Simulation summary

formula & symmetry & method & formation energy per atom [eV atom⁻¹] \\
\hline
ZnBrCl & Cmc21 & r2SCAN+rVV10 & -1.2 \\
trigonal Cu2Zn7 & P-31m & r2SCAN & 0.0 \\
La4Cd3Tl & R-3m & r2SCAN & -0.4 \\
tetragonal La2Cu4AuGe3 & P-4m2 & r2SCAN & -0.5 \\
Nb9Pt4Ga & I4/mcm & r2SCAN & -0.5 \\
K2LaSmS4 & P2/m & r2SCAN+rVV10 & -2.2 \\
monoclinic Ag3MnO4 & C2/c & r2SCAN+U & -0.7 \\
monoclinic C16H10N4 & P21/c & r2SCAN+rVV10 & 0.1 \\
monoclinic KScSiS4 & P21 & r2SCAN & -1.5 \\
Tb5Ga3 & I4/mcm & r2SCAN & -0.6 \\
triclinic CuNi2Ge4O12 & P-1 & r2SCAN+U & -1.4 \\
monoclinic U3Np2P2 & C2/m & r2SCAN & -0.6 \\
monoclinic CsAlP2S7 & C2 & r2SCAN+rVV10 & -0.8 \\
tetragonal La2Ir3CuGa4 & P-4m2 & r2SCAN & -0.7 \\
Rb2GeTeSeS & C2/m & r2SCAN+rVV10 & -1.0 \\
triclinic La3Ni2Rh4 & P-1 & r2SCAN & -0.6 \\
rhombohedral Ca13In6F43 & R3 & r2SCAN & -3.7 \\
hexagonal Sr5Al5Sn & P-6m2 & r2SCAN & -0.4 \\
monoclinic FeNbSe2 & P21/c & r2SCAN+rVV10 & -0.6 \\
cubic Au6SiBi2 & Fm-3m & r2SCAN & 0.1 \\
trigonal Cd2PbAs2 & P-3m1 & r2SCAN+rVV10 & -0.2 \\
monoclinic La4SiTeS2 & P2/m & r2SCAN+rVV10 & -1.9 \\
TlCuIrBr6 & C2 & r2SCAN+rVV10 & -0.5 \\
orthorhombic Mn3Zn11 & Immm & r2SCAN & 0.0 \\
orthorhombic SrAg2Ta2O7 & Immm & r2SCAN & -2.5 \\
rhombohedral Sr2Cu5Au12 & R-3m & r2SCAN & -0.3 \\
cubic CaAu2Sn & Fm-3m & r2SCAN & -0.6 \\
orthorhombic TlHBr & Immm & r2SCAN+rVV10 & -0.6 \\
Rb2Yb2SbAs & P4mm & r2SCAN+rVV10 & -1.0 \\
cubic Mo6AlGe & Pm-3 & r2SCAN & -0.2 \\
rhombohedral SrCaBiI & R-3m & r2SCAN+rVV10 & -1.4 \\
orthorhombic Rb2ZnGe & Cmcm & r2SCAN & -0.2 \\